DFT results

At the RPBE on r2SCAN geometries level, interstitial Pt diffusion in trigonal Nb$_2$N in P-31m (remark: not checked against measurements; a lower, disordered structure isn't counted) shows a migration energy in the (001) plane of 0.88 eV, a migration energy for three-dimensional diffusion of 1.72 eV and a transition-state solution energy of Pt, highest saddle, vs. elemental bulk Pt of 6.32 eV.
According to GGA-PBEsol, diffusion of the pair of substitutional Ta and a vacancy on Ti sites along the (011) twin boundary in C54 TiSi2 (with a the shortest axis and c the longest) (remark: not checked against measurements; a path might leave an antisite behind) has a migration energy barrier in the [100] direction of 4.75 eV, an excess migration barrier over bulk for the easiest direction of -0.75 eV and a migration barrier in the easiest direction minus the bulk's, plus the segregation energy of -1.03 eV.
According to GGA-PBEsol, diffusion of the pair of substitutional Sb and a vacancy on Si sites in bulk tetragonal MoSi2 (remark: the same calculation in r2SCAN missed its lab check) has an activation barrier for migration of 0.97 eV.
According to r²SCAN, interstitial Si diffusion in cubic BAs (path: the lowest for long-range travel, charge 0) (remark: not checked against measurements) has a migration energy ΔE$_m$ of 1.91 eV.
According to optB86b-vdW on r2SCAN geometries, Mo migration by the vacancy mechanism in TaB2 in P6/mmm (on Ta's site, paired with a vacancy of Ta) (remark: not checked against measurements; activation energies built on it missed their lab check) has a migration energy in the (001) plane of 5.53 eV, an upper bound on the 3D migration barrier of 8.13 eV and a maximum saddle-point energy of the dopant-moving jumps, with the lowest dopant–vacancy pair as zero of 4.89 eV.
According to PBEsol on r2SCAN geometries, vacancy-mediated Cr diffusion in hexagonal Ti$_2$AlN in P6$_3$/mmc (replacing aluminum, with an aluminum-site vacancy as its partner) (remark: not checked against measurements; activation energies built on it missed their lab check) has a migration energy in the (001) plane of 0.86 eV and a maximum saddle-point energy of the dopant-moving jumps, with the lowest dopant–vacancy pair as zero of 0.75 eV.
According to r²SCAN, Ti migration by the vacancy mechanism in Ta2C in P-3m1 (on Ta's site, paired with a vacancy of Ta) (remark: not checked against measurements; activation energies built on it missed their lab check) has a migration energy in the (001) plane of 3.35 eV, an upper bound on the 3D migration barrier of 6.06 eV and a maximum saddle-point energy of the dopant-moving jumps, with the lowest dopant–vacancy pair as zero of 2.62 eV.
At the PBEsol on r2SCAN geometries level, vacancy-mediated W diffusion in cubic OsAl in Pm-3m (replacing aluminum, with an aluminum-site vacancy as its partner) (remark: not checked against measurements; activation energies built on it missed their lab check) shows a migration energy for three-dimensional diffusion of 5.45 eV and a maximum saddle-point energy of the dopant-moving jumps, with the lowest dopant–vacancy pair as zero of 5.45 eV.
According to GGA-PBEsol, diffusion of the pair of substitutional S and a vacancy on Ni sites along the coincidence interface of NiAl(110) with Ru(0001) (domain matching at 8:15 surface unit cells, 30° twist, Ru carrying strains of -0.2% and -2.2%) (remark: the same calculation in r2SCAN missed its lab check; an idealized interface; a path might leave an antisite behind; may depend on the cell's width; a lower path may exist) has a migration energy barrier in the [1-10] direction of 2.86 eV, an excess migration barrier over bulk for the easiest direction of 0.16 eV and a migration barrier in the easiest direction minus the bulk's, plus the segregation energy of -2.08 eV.
At the PBEsol on r2SCAN geometries level, vacancy-mediated vanadium diffusion in hexagonal NbB$_2$ in P6/mmm (replacing niobium, with a niobium-site vacancy as its partner) (remark: not checked against measurements; activation energies built on it missed their lab check) shows a migration energy in the (001) plane of 5.86 eV, an upper bound on the 3D migration barrier of 8.57 eV and a maximum saddle-point energy of the dopant-moving jumps, with the lowest dopant–vacancy pair as zero of 4.51 eV.
At the r²SCAN level, vacancy-mediated Cu diffusion on the Zn sublattice in zinc-blende ZnS (path: the lowest for long-range travel, charge -3) (remark: the pair may not be bound; not checked against measurements) shows a migration energy ΔE$_m$ of 1.19 eV, a volume of migration, defined as +∂E$_m$/∂p of -1.1 Å3, a strain derivative of the migration barrier for biaxial strain in the (001) plane (tensile positive), minimum over orientations of -32 meV/%, a strain derivative of the migration barrier for biaxial strain in the (001) plane (tensile positive), maximum over orientations of 78 meV/%, a min. dE_m/dε over orientations (uniaxial stress ∥ [110], tensile ε > 0) of -17 meV/% and a highest change in migration barrier per unit tensile strain over all orientations, uniaxial stress along [110] of 54 meV/%.
At the PBEsol on r2SCAN geometries level, vacancy-mediated Sc diffusion in hexagonal Ti$_2$AlC in P6$_3$/mmc (replacing aluminum, with an aluminum-site vacancy as its partner) (remark: not checked against measurements; a structure wasn't relaxed in its final electronic state; activation energies built on it missed their lab check) shows a migration energy in the (001) plane of 0.99 eV and a maximum saddle-point energy of the dopant-moving jumps, with the lowest dopant–vacancy pair as zero of 0.70 eV.
According to PBEsol on r2SCAN geometries, vacancy-mediated Ta diffusion in cubic NbC in Fm-3m (replacing niobium, with a niobium-site vacancy as its partner) (remark: not checked against measurements; the ideal crystal is unstable in this method; activation energies built on it missed their lab check) has a migration energy for three-dimensional diffusion of 5.54 eV and a maximum saddle-point energy of the dopant-moving jumps, with the lowest dopant–vacancy pair as zero of 5.54 eV.
According to r²SCAN, vacancy-mediated Zr diffusion in hexagonal MoP in P-6m2 (replacing molybdenum, with a molybdenum-site vacancy as its partner) (remark: not checked against measurements; a structure wasn't relaxed in its final electronic state; activation energies built on it missed their lab check) has a migration energy in the (001) plane of 4.03 eV, an upper bound on the 3D migration barrier of 5.37 eV and a maximum saddle-point energy of the dopant-moving jumps, with the lowest dopant–vacancy pair as zero of 2.95 eV.
According to r²SCAN, vacancy-mediated Ge diffusion in orthorhombic Mo$_2$C in Pbcn (on the Mo site, paired with a V_Mo, axes a < c < b) (remark: not checked against measurements; activation energies built on it missed their lab check) has a diffusion barrier along [001] of 3.54 eV, an upper bound on E$_m$ for in-plane migration in (010) of 3.55 eV, an upper bound on the 3D migration barrier of 3.64 eV and a maximum saddle-point energy of the dopant-moving jumps, with the lowest dopant–vacancy pair as zero of 3.54 eV.
At the r²SCAN level, vacancy-mediated Ir diffusion in cubic W in Pm-3n (replacing tungsten, with a tungsten-site vacancy as its partner) (remark: not checked against measurements) shows a migration energy for three-dimensional diffusion of 3.61 eV, a maximum saddle-point energy of the dopant-moving jumps, with the lowest dopant–vacancy pair as zero of 3.54 eV and an E$_b$(solute–vacancy), with E$_b$ > 0 for attraction of 0.37 eV.
At the GGA-PBEsol level, interstitial Br diffusion in CuAu-type In$_{0.5}$Ga$_{0.5}$As (an ordered alloy, path: the lowest for long-range travel within one plane, charge +1) (remark: not checked against measurements) shows a migration energy ΔE$_m$ of 1.14 eV.
According to RPBE on r2SCAN geometries, vacancy-mediated Ir diffusion in cubic Nb in Im-3m (replacing niobium, with a niobium-site vacancy as its partner) (remark: not checked against measurements) has a migration energy for three-dimensional diffusion of 1.79 eV, a maximum saddle-point energy of the dopant-moving jumps, with the lowest dopant–vacancy pair as zero of 1.79 eV and an E$_b$(solute–vacancy), with E$_b$ > 0 for attraction of 0.25 eV.
According to optB86b-vdW on r2SCAN geometries, vacancy-mediated Os diffusion in cubic Al$_3$Sc in Pm-3m (replacing aluminum, with an aluminum-site vacancy as its partner) (remark: not checked against measurements; activation energies built on it missed their lab check) has a migration energy for three-dimensional diffusion of 2.21 eV and a maximum saddle-point energy of the dopant-moving jumps, with the lowest dopant–vacancy pair as zero of 2.21 eV.
At the DD-r2SCAN level, interstitial Br diffusion in α-CaF$_2$ (path: the lowest for long-range travel within one plane, charge -1) (remark: not checked against measurements) shows a migration energy ΔE$_m$ of 0.33 eV, a volume of migration, defined as +∂E$_m$/∂p of -6.5 Å3, a strain derivative of the migration barrier for biaxial strain in the (001) plane (tensile positive), minimum over orientations of -5 meV/%, a strain derivative of the migration barrier for biaxial strain in the (001) plane (tensile positive), maximum over orientations of 85 meV/%, a min. dE_m/dε over orientations (uniaxial stress ∥ [110], tensile ε > 0) of -91 meV/% and a highest change in migration barrier per unit tensile strain over all orientations, uniaxial stress along [110] of 88 meV/%.
According to optB86b-vdW on r2SCAN geometries, interstitial Na diffusion in hexagonal TaN in P-62m (remark: not checked against measurements) has a migration energy in the (001) plane of 1.54 eV and a migration energy for three-dimensional diffusion of 1.68 eV.
According to RPBE, diffusion of the Co self-interstitial along the coincidence interface of Si-terminated CoSi2(111) with N-terminated WC-type TaN(0001) (matched at 7:12 surface cells, rotated by 10.9°, TaN strained by -2.2% and -2.2%) (remark: the same calculation in r2SCAN missed its lab check; an idealized interface; not relaxed in its magnetic state; a lower structure may exist; the clean interface may be only metastable) has a migration energy barrier in the [-101] direction of 1.41 eV, a migration energy barrier in the [1-21] direction of 1.41 eV, an excess migration barrier over bulk for the easiest direction of -0.91 eV and a migration barrier in the easiest direction minus the bulk's, plus the segregation energy of -1.02 eV.
According to optB86b-vdW on r2SCAN geometries, vacancy-mediated Cd diffusion in tetragonal TiAl$_3$ in I4/mmm (replacing aluminum, with an aluminum-site vacancy as its partner) (remark: not checked against measurements; an upper bound; activation energies built on it missed their lab check) has a migration energy in the (001) plane of 0.88 eV, an upper bound on the 3D migration barrier of 1.43 eV and a maximum saddle-point energy of the dopant-moving jumps, with the lowest dopant–vacancy pair as zero of 0.79 eV.
According to r²SCAN, diffusion of the pair of substitutional S and a vacancy on Si sites in bulk fluorite CoSi2 (remark: not checked against measurements) has an activation barrier for migration of 2.08 eV.